Within r²SCAN, La2Ir3AgGa4 (P-4m2, No. 115) is found to have an average QTAIM charge of La of 1.64 e, an average QTAIM charge of Ir of -1.41 e, an average QTAIM charge of Ag of -0.36 e and an average QTAIM charge of Ga of 0.33 e.
GdYAg2Se4 (Cmm2, No. 35) was studied in r²SCAN, where its average QTAIM charge of Ag equals 0.27 e, its average QTAIM charge of Gd equals 1.88 e, its average QTAIM charge of Y equals 1.98 e and its average QTAIM charge of Se equals -1.10 e.
C5H8ClN3 (C2/m) was studied in r2SCAN+rVV10, where its average QTAIM charge of C equals 0.41 e, its average QTAIM charge of H equals 0.33 e, its average QTAIM charge of N equals -1.30 e and its average QTAIM charge of Cl equals -0.78 e.
Ti3V2Al3 (Immm, No. 71) was studied in r²SCAN, where its average QTAIM charge of Ti equals 0.81 e, its average QTAIM charge of V equals -0.04 e and its average QTAIM charge of Al equals -0.78 e.
Within r²SCAN, Zr4N5 (C2/m, No. 12) is found to have an average QTAIM charge of Zr of 2.26 e and an average QTAIM charge of N of -1.81 e.
Within r²SCAN, sodium aluminium diphosphate (P21/c, No. 14) is found to have an average QTAIM charge of Na of 0.90 e, an average QTAIM charge of Al of 2.63 e, an average QTAIM charge of P of 3.90 e and an average QTAIM charge of O of -1.62 e.
KHfS2F (P21/m, No. 11) was studied in r²SCAN, where its average QTAIM charge of K equals 0.87 e, its average QTAIM charge of Hf equals 2.40 e, its average QTAIM charge of S equals -1.24 e and its average QTAIM charge of F equals -0.78 e.
Within r2SCAN+rVV10, BiInTe (Pnma, No. 62) is found to have an average QTAIM charge of Bi of 0.01 e, an average QTAIM charge of In of 0.64 e and an average QTAIM charge of Te of -0.65 e.